DFT results

Compound & System & Method & Remark & Result \\
\hline
polar o-Hf0.5Zr0.5O2 with 6.25% of the cations replaced by Ba and 3.12% of the O sites left vacant as compensation & (001) film, -2% biaxial strain, Hf15Zr15Ba2O62 SQS cell, single domain, axis 1 = long axis, axis 3 ∥ P (fluorite reference) & LDA & not checked against measurements; functionals disagree widely & piezoelectric stress coefficient e33 -1.35 C/m2 \\
polar orthorhombic (Pca21) Hf0.5Zr0.5O2 with Ga on 6.25% of the cation sites and compensating vacancies on 1.56% of the O sites & stress-free, one quasi-random Hf15Zr15Ga2O63 cell, single domain, axis 1 the long one and 3 along the polarization as counted from fluorite & r²SCAN & not checked against measurements & piezoelectric stress coefficient e33 -1.14 C/m2; piezoelectric stress coefficient e31 -1.86 C/m2; piezoelectric stress coefficient e32 -1.61 C/m2; piezoelectric stress coefficient e15 -0.31 C/m2; piezoelectric stress coefficient e24 0.88 C/m2 \\
wurtzite GaN with Zn on 16.7% of the cation sites and Ge on 16.7% of the cation sites & stress-free, one quasi-random Ga32Zn8Ge8N48 cell, single domain & r²SCAN+rVV10 & not checked against measurements & piezoelectric stress coefficient e33 0.72 C/m2; piezoelectric stress coefficient e31 -0.42 C/m2; piezoelectric stress coefficient e15 -0.30 C/m2; clamped-film piezoelectric coefficient e31,f -0.60 C/m2 \\
polar orthorhombic (Pca21) HfO2 with Sr on 3.12% of the cation sites and compensating vacancies on 1.56% of the O sites & (111) film at 0% biaxial strain, one quasi-random Hf31SrO63 cell, single domain, axis 1 the long one and 3 along the polarization as counted from fluorite & r²SCAN+rVV10 & not checked against measurements & piezoelectric stress coefficient e33 -1.40 C/m2; piezoelectric stress coefficient e31 -1.47 C/m2; piezoelectric stress coefficient e32 -1.54 C/m2; piezoelectric stress coefficient e15 -0.24 C/m2; piezoelectric stress coefficient e24 0.55 C/m2 \\
polar o-Hf0.5Zr0.5O2 co-doped on the cation sublattice with In (12.5%) and Ta (12.5%) & at zero stress, single quasirandom Hf12Zr12In4Ta4O64 supercell without domain walls, tensor axes: 1 long axis, 3 along P (P = 0 in fluorite) & GGA-PBEsol & not checked against measurements & piezoelectric stress coefficient e33 -1.62 C/m2; piezoelectric stress coefficient e31 -2.29 C/m2; piezoelectric stress coefficient e32 -1.63 C/m2; piezoelectric stress coefficient e15 -0.34 C/m2; piezoelectric stress coefficient e24 0.66 C/m2 \\
Ce-alloyed polar Pca2₁ ZrO2 with Ce on 6.25% of cation sites & (001) film, 0% biaxial strain, Zr30Ce2O64 SQS cell, single domain, axis 1 = long axis, axis 3 ∥ P (fluorite reference) & GGA-PBEsol & not checked against measurements & piezoelectric stress coefficient e33 -1.65 C/m2; piezoelectric stress coefficient e31 -1.49 C/m2; piezoelectric stress coefficient e32 -1.80 C/m2; piezoelectric stress coefficient e15 -0.21 C/m2; piezoelectric stress coefficient e24 0.78 C/m2 \\
polar o-HfO2 with 12.5% of the cations replaced by Er and 3.12% of the O sites left vacant as compensation & at zero stress, single quasirandom Hf28Er4O62 supercell without domain walls, tensor axes: 1 long axis, 3 along P (P = 0 in fluorite) & r²SCAN & not checked against measurements & piezoelectric stress coefficient e33 -0.66 C/m2; piezoelectric stress coefficient e31 -0.57 C/m2; piezoelectric stress coefficient e32 -1.04 C/m2; piezoelectric stress coefficient e15 0.09 C/m2; piezoelectric stress coefficient e24 0.63 C/m2 \\
lutetium-doped wurtzite Al0.83Sc0.17N (16.7% of cation sites) & single-domain, fully relaxed Al32Sc8Lu8N48 supercell, one special quasi-random structure & r²SCAN+rVV10 & not checked against measurements & piezoelectric stress coefficient e33 2.28 C/m2; piezoelectric stress coefficient e31 -0.72 C/m2; piezoelectric stress coefficient e15 -0.28 C/m2; clamped-film piezoelectric coefficient e31,f -2.05 C/m2 \\
wurtzite GaN alloyed with Mg and Zr at 8.33% and 8.33% of the cation sites, respectively & single-domain, fully relaxed Ga40Mg4Zr4N48 supercell, one special quasi-random structure & HSE06 & not checked against measurements & piezoelectric stress coefficient e33 1.23 C/m2; piezoelectric stress coefficient e31 -0.47 C/m2; piezoelectric stress coefficient e15 -0.29 C/m2; clamped-film piezoelectric coefficient e31,f -0.88 C/m2 \\
wurtzite GaN with Mg on 16.7% of the cation sites and Zr on 16.7% of the cation sites & stress-free, one quasi-random Ga32Mg8Zr8N48 cell, single domain & GGA-PBEsol & not checked against measurements & piezoelectric stress coefficient e33 1.79 C/m2; piezoelectric stress coefficient e31 -0.51 C/m2; piezoelectric stress coefficient e15 -0.29 C/m2; clamped-film piezoelectric coefficient e31,f -1.35 C/m2 \\
Si-doped wurtzite AlN with Si on 6.25% of cation sites and charge-compensating vacancies on 2.08% of cation sites & (0001)-oriented film at 0% biaxial strain, single Al44Si3N48 special quasirandom structure, monodomain & r²SCAN & not checked against measurements & piezoelectric stress coefficient e33 1.46 C/m2; piezoelectric stress coefficient e31 -0.56 C/m2; piezoelectric stress coefficient e15 -0.31 C/m2; clamped-film piezoelectric coefficient e31,f -0.96 C/m2 \\
polar o-ZrO2 with 6.25% of the cations replaced by Sm and 1.56% of the O sites left vacant as compensation & at zero stress, single quasirandom Zr30Sm2O63 supercell without domain walls, tensor axes: 1 long axis, 3 along P (P = 0 in fluorite) & HSE06 & not checked against measurements & piezoelectric stress coefficient e33 -1.36 C/m2; piezoelectric stress coefficient e31 -1.76 C/m2; piezoelectric stress coefficient e32 -1.74 C/m2; piezoelectric stress coefficient e15 -0.30 C/m2; piezoelectric stress coefficient e24 0.61 C/m2 \\
chromium-doped wurtzite AlN (41.7% of cation sites) & single-domain, fully relaxed Al28Cr20N48 supercell, one special quasi-random structure & HSE06 & not checked against measurements; an electronic state is unsure & piezoelectric stress coefficient e33 3.83 C/m2; piezoelectric stress coefficient e31 -0.75 C/m2; piezoelectric stress coefficient e15 0.00 C/m2; clamped-film piezoelectric coefficient e31,f -5.78 C/m2 \\
polar o-phase (Pca21) ZrO2 containing uncompensated O vacancies at a site concentration of 1.56% & (111) layer strained +2% along both in-plane axes, Zr32O63 cell, single ferroelectric domain, long axis labeled 1, polarized along axis 3 relative to the fluorite structure & r²SCAN+rVV10 & not checked against measurements & piezoelectric stress coefficient e33 -1.80 C/m2; piezoelectric stress coefficient e31 -2.39 C/m2; piezoelectric stress coefficient e32 -2.11 C/m2; piezoelectric stress coefficient e15 -0.37 C/m2; piezoelectric stress coefficient e24 0.75 C/m2 \\
polar o-Hf0.5Zr0.5O2 with 6.25% of the cations replaced by La and 1.56% of the O sites left vacant as compensation & (111) film, 0% biaxial strain, Hf15Zr15La2O63 SQS cell, single domain, axis 1 = long axis, axis 3 ∥ P (fluorite reference) & LDA & not checked against measurements & piezoelectric stress coefficient e33 -1.60 C/m2; piezoelectric stress coefficient e31 -1.15 C/m2; piezoelectric stress coefficient e32 -1.55 C/m2; piezoelectric stress coefficient e15 -0.17 C/m2; piezoelectric stress coefficient e24 0.70 C/m2 \\
HfO2 in space group Pca2₁ (No. 29) & (011) film, +2% biaxial strain, single domain, axis 1 = long axis, axis 3 ∥ P (fluorite reference) & r²SCAN+rVV10 & not checked against measurements & piezoelectric stress coefficient e33 -1.67 C/m2; piezoelectric stress coefficient e31 -2.83 C/m2; piezoelectric stress coefficient e32 -1.82 C/m2; piezoelectric stress coefficient e15 -0.54 C/m2; piezoelectric stress coefficient e24 0.54 C/m2 \\
wurtzite AlN alloyed with Ca and Hf at 12.5% and 12.5% of the cation sites, respectively & single-domain, fully relaxed Al36Ca6Hf6N48 supercell, one special quasi-random structure & GGA-PBEsol & not checked against measurements & piezoelectric stress coefficient e33 2.04 C/m2; piezoelectric stress coefficient e31 -0.69 C/m2; piezoelectric stress coefficient e15 -0.30 C/m2; clamped-film piezoelectric coefficient e31,f -1.75 C/m2 \\
wurtzite AlN alloyed with Zn and Hf at 8.33% and 8.33% of the cation sites, respectively & (0001)-oriented film at -2% biaxial strain, single Al40Zn4Hf4N48 special quasirandom structure, monodomain & r²SCAN & not checked against measurements & piezoelectric stress coefficient e33 1.35 C/m2; piezoelectric stress coefficient e31 -0.76 C/m2; piezoelectric stress coefficient e15 -0.45 C/m2; clamped-film piezoelectric coefficient e31,f -1.19 C/m2 \\
lutetium-doped wurtzite GaN (16.7% of cation sites) & (0001)-oriented film at 0% biaxial strain, single Ga40Lu8N48 special quasirandom structure, monodomain & r²SCAN & not checked against measurements & piezoelectric stress coefficient e33 1.19 C/m2; piezoelectric stress coefficient e31 -0.48 C/m2; piezoelectric stress coefficient e15 -0.28 C/m2; clamped-film piezoelectric coefficient e31,f -0.94 C/m2 \\
lanthanum-doped wurtzite Al0.75Sc0.25N (16.7% of cation sites) & (0001)-oriented film at +3% biaxial strain, single Al28Sc12La8N48 special quasirandom structure, monodomain & LDA & not checked against measurements & piezoelectric stress coefficient e33 3.17 C/m2; piezoelectric stress coefficient e31 -0.62 C/m2; piezoelectric stress coefficient e15 -0.41 C/m2; clamped-film piezoelectric coefficient e31,f -3.06 C/m2 \\
wurtzite ZnO alloyed with Li and Ga at 25% and 25% of the cation sites, respectively & single-domain, fully relaxed Zn24Li12Ga12O48 supercell, one special quasi-random structure & r²SCAN & not checked against measurements & piezoelectric stress coefficient e33 1.23 C/m2; piezoelectric stress coefficient e31 -0.51 C/m2; piezoelectric stress coefficient e15 -0.48 C/m2; clamped-film piezoelectric coefficient e31,f -1.04 C/m2 \\
polar o-HfO2 with 6.25% of the cations replaced by Y and 1.56% of the O sites left vacant as compensation & (001) film, -3% biaxial strain, Hf30Y2O63 SQS cell, single domain, axis 1 = long axis, axis 3 ∥ P (fluorite reference) & GGA-PBEsol & not checked against measurements; functionals disagree widely & piezoelectric stress coefficient e33 -0.48 C/m2 \\
polar o-Hf0.5Zr0.5O2 with 3.12% of the cations replaced by Be and 1.56% of the O sites left vacant as compensation & (001) film, -2% biaxial strain, Zr16Hf15BeO63 SQS cell, single domain, axis 1 = long axis, axis 3 ∥ P (fluorite reference) & r²SCAN & not checked against measurements; functionals disagree widely & piezoelectric stress coefficient e33 -0.70 C/m2 \\
polar orthorhombic (space group No. 29) ZrO2 co-substituted with Al (6.25% of cation sites) and Sc (6.25% of cation sites) plus compensating O-site vacancies (3.12% of O sites) & at zero stress, single quasirandom Zr28Al2Sc2O62 supercell without domain walls, tensor axes: 1 long axis, 3 along P (P = 0 in fluorite) & r²SCAN & not checked against measurements; the polar phase is strongly distorted; a more distorted form of the stress-free polar phase is lower & piezoelectric stress coefficient e33 -1.98 C/m2; piezoelectric stress coefficient e31 -0.73 C/m2; piezoelectric stress coefficient e32 -1.64 C/m2; piezoelectric stress coefficient e15 -0.03 C/m2; piezoelectric stress coefficient e24 0.88 C/m2 \\